silver aluminum telluride AgAl5Te8 (P-42m)
functional: r²SCAN+rVV10
computed change in the smallest direct energy gap per unit volumetric strain: -1.62 eV
bulk modulus (K): 34.5 GPa